Calculated properties

rev-vdW-DF2//r2SCAN+rVV10 gives AlN(0001) with OH on three of every four top Al atoms and H2O on the fourth, with adsorbed ZrCl4 (non-dissociative adsorption, θ = 1.00 nm⁻²) (remark: not checked against measurements; partly dissociated, with a bond stretched by over 18%; the slab has an unscreened polarization field; the surface is metastable, as it has a lower form; a bond of the surface opens) an adsorption energy (negative if bound) of -1.83 eV.
rev-vdW-DF2 predicts that (CH3)3SiN(CH3)2 adsorbed on clean IrO2(110) (non-dissociative adsorption, θ = 0.83 nm⁻²) (remark: the same calculation in r2SCAN+rVV10 missed its lab check; distant slab atoms move, so it may depend on the cell's size; the thin slab distorts; at best metastable, as a reacted form is lower in r2SCAN+rVV10) has an adsorption energy (negative if bound) of -2.53 eV.
HSE06-D3//r2SCAN+rVV10 predicts that WF6/α-Al2O3(0001), hydroxylated (terminal OH: 5.1 nm⁻², bridging OH: 5.1 nm⁻²) (non-dissociative adsorption, θ = 0.73 nm⁻²) (remark: not checked against measurements; at best metastable, as a reacted form is lower in r2SCAN+rVV10) has an adsorption energy (negative if bound) of -1.04 eV.
r2SCAN+rVV10//rev-vdW-DF2 predicts that Al(N(CH3)2)2(Me-amd) adsorbed on Al/Ru-terminated RuAl(110) (Me-amd: N,N'-dimethylacetamidinate) (remark: the same calculation in rev-vdW-DF2 missed its lab check; the slab's lower magnetic state isn't used) has an adsorption energy E_ads (negative = bound) of -3.04 eV and a formation energy referenced to solid Al and gas-phase CH4, NH3 and H2 of 4.72 eV.
r2SCAN+rVV10 gives CoCp(CO)2 adsorbed on bare β-Si3N4(0001) (non-dissociative adsorption, θ = 0.67 nm⁻²) (remark: not checked against measurements; the surface is metastable, as it has a lower form) an adsorption energy (negative if bound) of -6.39 eV.
RPBE//rev-vdW-DF2 gives HCl adsorbed on Al/Rh-terminated RhAl(110) precovered with 8.9 O per nm² (1.01 nm² cell) (remark: the same calculation in rev-vdW-DF2 missed its lab check on clean surfaces; the surface itself rearranges; an adsorbed state may be short-lived; only a state on top of the layer, and a chemisorbed one may have been missed; may include a further rebuilding of the surface) an adsorption energy E_ads (negative = bound) of 0.04 eV.
HSE06-D3//r2SCAN+rVV10 predicts that CoCp2 adsorbed on GaN(0001), with NH2 on three in four of the top Ga atoms and NH3 on the rest (non-dissociative adsorption, θ = 0.95 nm⁻²) (remark: not checked against measurements; the slab has an unscreened polarization field) has an adsorption energy (negative if bound) of -0.49 eV.
rev-vdW-DF2 predicts that SiF4 on the (100) surface of iridium (remark: this method missed its lab check) has an adsorption energy E_ads (negative = bound) of -0.21 eV and an E_f [HF(g)/SiH4(g)/H2(g) reference] of -5.36 eV.
r2SCAN+rVV10//rev-vdW-DF2 gives Si3H8 adsorbate on delta-Ni2Si(100) indexed with b < a < c, Ni termination, precovered with Cl at 5.7 nm⁻² (lateral cell area: 1.05 nm²) (remark: the same calculation in rev-vdW-DF2 missed its lab check on clean surfaces; an adsorbed state may be short-lived; it may split as it lands) an adsorption energy E_ads (negative = bound) of -1.85 eV.
HSE06-D3//r2SCAN+rVV10 predicts that Pt(MeCp)Me3 adsorbed on bare Si(100), with buckled dimers (p(2×2)) (coverage 0.85 per nm², intact) (remark: the same calculation in r2SCAN+rVV10 missed its lab check; partly dissociated, with a bond stretched by over 18%; at best metastable, as a reacted form is lower in r2SCAN+rVV10) has an adsorption energy (negative if bound) of -3.14 eV.
optB88-vdW//rev-vdW-DF2 predicts that atomic F adsorbed on Si-terminated PtSi(011) (axes b < a < c) precovered with 10.1 Si per nm² (1.58 nm² cell) (remark: the same calculation in rev-vdW-DF2 missed its lab check on clean surfaces) has an adsorption energy E_ads (negative = bound) of -5.54 eV and a ΔE_ads relative to the clean surface (positive = weaker adsorption) of 0.11 eV.
r2SCAN+rVV10 gives SiMe3(NMe2) adsorbed on bare 4H-SiC(11-20) (non-dissociative adsorption, θ = 0.93 nm⁻²) (remark: this method missed its lab check; at best metastable, as a reacted form is lower in r2SCAN+rVV10) an adsorption energy (negative if bound) of -1.78 eV.
RPBE-D3//r2SCAN+rVV10 predicts that acetic acid adsorbed on Ge(110), with one H on each top Ge atom (non-dissociative adsorption, θ = 0.74 nm⁻²) (remark: not checked against measurements) has an adsorption energy (negative if bound) of -0.24 eV.
RPBE-D3//r2SCAN+rVV10 predicts that TaCl5 adsorbed on amine-functionalized monoclinic HfO2(001) with bridging NH2 and bridging OH at 3.8 and 3.8 per nm², respectively (non-dissociative adsorption, θ = 0.95 nm⁻²) (remark: not checked against measurements; partly dissociated, with a bond stretched by over 18%; the surface is metastable, as it has a lower form) has an adsorption energy (negative if bound) of -1.39 eV.
RPBE-D3//r2SCAN+rVV10 predicts that dicobalt hexacarbonyl tert-butylacetylene adsorbed on Si0.5Ge0.5(100), with OH on each dimer's Si and H on its Ge, on alternate sides of the row (non-dissociative adsorption, θ = 0.41 nm⁻²) (remark: not checked against measurements; one random arrangement of the alloy) has an adsorption energy (negative if bound) of -0.76 eV.
rev-vdW-DF2 gives CH3CH(CH3)OH adsorbed on Mo(110) precovered with 2.9 (CH3)3CN per nm² (1.75 nm² cell) (remark: this method missed its lab check on clean surfaces) an adsorption energy E_ads (negative = bound) of -0.46 eV.